Simulation summary

1. gas-phase ion-pair formation e⁻ + TiCl3(OMe) → TiCl3⁻ + OCH3⁺ (rearranged) + e⁻: CCSD(T)//ωB97X-D3(BJ) (remark: not checked against measurements; some of this molecule's thresholds have a large triples correction) 0 K thermochemical limit for the reaction 9.50 eV
2. amorphous indium-gallium oxide (3:1 In:Ga), In atom (bonded to 5 O; to 6 O without the defect; 2.65 Å from the defect) at interstitial H (charge -1; as a hydroxyl; nearest metals In at 2.7 Å, In at 2.7 Å, In at 2.7 Å, Ga at 2.8 Å and In at 3.2 Å): r2SCAN (remark: such values missed their lab check, which had only other elements; a learned potential made the glass; metals trap two of the electrons, and in HSE06 such forms are almost never as stable as charge +1; includes a lasting rearrangement of the glass) ¹¹⁵In quadrupolar coupling constant C_Q -119 MHz, quadrupolar asymmetry 0.71
3. the gas-phase ion-pair formation e⁻ + Zn(OtBu)2 → Zn(OtBu)⁻ + OtBu⁺ (rearranged) + e⁻: ωB97M-V//ωB97X-D3(BJ) (remark: not checked against measurements) 0 K thermochemical limit for the reaction 7.82 eV
4. 0.25 ML O(hcp)/Ru(0001)-(2×2), Ti atom (bonded to 4 Cl, and to O and Ru of the surface) of intact adsorbed TiCl4, adsorbed at an areal density of 0.99/nm²: RPBE ΔSCF on r²SCAN+rVV10 geometries (remark: its lab check passed, but had no case like this; partly dissociated, with a bond stretched by over 18%; its calibration, in a metal, may not carry over; at best metastable, as a reacted form is lower; a bond of the surface opens; less sure for a transition metal in a compound) EB(Ti 2p3/2) (EF = 0, calibrated to one experimental line) 455.34 eV
5. Ir(111) with one fcc-bound O atom per four top-layer Ir atoms (2×2 periodicity), N atom (bonded to 2 H, and to 2 Ir of the surface) of intact adsorbed NH2, adsorbed at an areal density of 0.98/nm²: PBEsol ΔSCF on r²SCAN+rVV10 geometries (remark: not checked against measurements) N 1s chemical shift from nitrogen bonded to 3 H in the free NH₃ molecule, vacuum-referenced by adding the adsorbate-free surface's work function -1.21 eV
6. alpha-quartz SiO2 [P3221], As on Si's site next to interstitial H, net spin 0 μB at charge 0 and 1 μB at charge -1: HSE06 (remark: it has rearranged away from the named sites; one charge is never the lowest (negative U)) generalized coordinate change ΔQ, charge states 0/-1 8.79 amu^½ Å, maximum displacement of any atom between the q = 0 and q = -1 geometries 1.08 Å
7. α-Ga2O3 [R-3c], Sb on Ga's site, neutral: HSE06 Sb self-force constant along the softest principal axis 14.6 eV/Å², Sb self-force constant in the principal direction of intermediate stiffness 17.8 eV/Å², largest eigenvalue of the on-site force-constant matrix of Sb 17.8 eV/Å²
8. near-interface O vacancy with added SH, for a-Al₂O₃ on a-InGaZnO₄, a-InGaZnO₄ side of interface 1, d = 0.2 Å: r2SCAN (remark: one site in one model; a metastable level in HSE06; the glass itself may hold the carrier; the passivant doesn't stay bonded at the defect; the same calculation in HSE06 missed its lab check) defect level (+2/+1) above EV of a-InGaZnO₄ 0.64 eV
9. aqueous conversion of [Co(C3H4N2)(OH)(H2O)4]⁺ (octahedral, quartet, ligand bound by 1 ring N, protonated at ring N) to [Co(C3H3N2)(H2O)5]⁺ (octahedral, quartet, ligand bound by 1 ring N), balanced by liquid water; ligand, in any protonation state: pyrazole: r²SCAN-D4/SMD//B3LYP-D4 with no outer waters (remark: not checked against measurements) standard free energy change ΔG° at 25 °C 9.8 kJ/mol
10. cyclo[CH2CH2CH2CH2CH2CH2] adsorbed on Si-terminated tetragonal MoSi2(112): optB88-vdW//rev-vdW-DF2 (remark: the same calculation in rev-vdW-DF2 missed its lab check on binding energies) harmonic-oscillator adsorption free energy at 10 Pa, 200 °C 0.55 eV, harmonic-oscillator adsorption free energy at 10 Pa, 300 °C 0.77 eV, harmonic-oscillator adsorption free energy at 10 Pa, 400 °C 0.99 eV
11. amorphous In-Ga-Zn-O (In:Ga:Zn = 5:1:6), In atom (bonded to 5 O; 3.10 Å from the defect) at interstitial H (charge -1; as a hydroxyl; nearest metals In at 2.6 Å, Zn at 2.6 Å, In at 2.7 Å, Zn at 2.7 Å and In at 2.8 Å): HSE06 on r²SCAN geometries (remark: such values missed their lab check, which had only other elements; a learned potential made the glass; the structure isn't a minimum in HSE06; it may ionize in a larger cell; metals trap two of the electrons, and in HSE06 such forms are almost never as stable as charge +1) ¹¹⁵In quadrupolar coupling constant C_Q 188 MHz
12. regular Al-O bond near the interface of Al2O3 on cation-terminated In0.5Ga0.5As(001), 1.3 Å into the amorphous Al2O3 from interface 1, the upper cation-terminated (001) face of In0.5Ga0.5As against Al2O3, total charge 0, reaction: among the atoms of Al-O + H2, a step that breaks Ga-O, O-Al, O-Al and H-H and forms Ga-H, In-O and O-H: HISS (remark: one path at one site in one model; a more direct path may be much lower; not checked against measurements) backward barrier 0.98 eV